DFT-PBEsol predicts that AlPd2La in R-3m has a bulk modulus K of 93 GPa.

vdW-DF3-opt2 gives PtPd2Cd in P4/mmm a density of states within about 0.2 eV of the Fermi energy of 0.890 states/eV per atom.

DFT-PBEsol predicts that TaMoAsP in Imm2 has a bulk modulus K of 212 GPa.

DFT-PBEsol gives Li2CsSb in Pmmn a Hill-averaged shear modulus G_H of 10.39 GPa, a Hill Young's modulus E_H of 25.86 GPa, a Poisson's ratio (Voigt–Reuss–Hill average) of 0.244, a speed of sound (longitudinal, polycrystalline) of 2.909 km s⁻¹, a S-wave velocity of the polycrystalline material of 1.692 km s⁻¹ and a θ_D^el of 178.5 K.

PET-MAD-S 1.6 (machine-learned potential) gives LaRh2Zn3 in P6/mmm (+2% uniaxial strain along [1-100]) a mean atomic volume of 17.4 Å³ per atom.

rev-vdW-DF2 gives h-BN in P63/mmc (+3% shear strain between [0001] and [1-100]) an E(ε) − E(0) of 0.128 meV/atom and a σ_shear of 0.162 GPa.

PBE0 gives ordered Sc0.5Al0.5N in R3m a theoretical E_g (direct) of 5.090 eV.

WC predicts that ordered In0.25Al0.75P in P-4m2 (pressurized to 1 GPa) has a theoretical band gap E_g of 1.41 eV.

DFT (r2SCAN) predicts that PtAgCu in I4mm has a ρ(300 K) of 3.4 μΩ cm.

SevenNet-l3i5 (machine-learned potential) gives ordered Hg0.4Zn0.6S in R3m (uniaxial [11-20] strain of +2%, laterally clamped) a lowest q = 0 optical phonon frequency ν_opt (minus sign if imaginary) of 24.55 1/cm.

DFT (r2SCAN) gives BaSrMgMoO6 in F-43m (at 20 GPa) a lattice constant a of 7.712 angstrom, a ρ of 6.390 g/cc, an average distance from each atom to its closest neighbor of 2.061 angstrom, a smallest first-neighbour distance of molybdenum of 1.883 angstrom, a maximum first-shell Mo–neighbour separation r_max of 1.883 angstrom and a volume change of -10.50 %.

DFT (LDA) gives Sr2BaO3 in Immm an ε_s of 36.0.

DD-r2SCANH predicts that CaCd2ZnSe4 in R3m has a theoretical E_g (direct) of 2.304 eV.

SevenNet-l3i5 (machine-learned potential) predicts that NiPd2 in I4/mmm (+2% axial strain in the [001] direction) (remark: doubtful: it relaxed to a cell whose proportions differ from the given one's by over 8%) has a mean atomic volume of 13.9 Å³ per atom.

DFT (r2SCAN) gives Cd3Pt2 in P-3m1 a density of states within about 0.2 eV of the Fermi energy of 0.355 states/eV per atom.

SCAN+rVV10 predicts that WS3 in Imma has a density of states within about 0.4 eV of the Fermi energy of 0.492 states/eV per atom.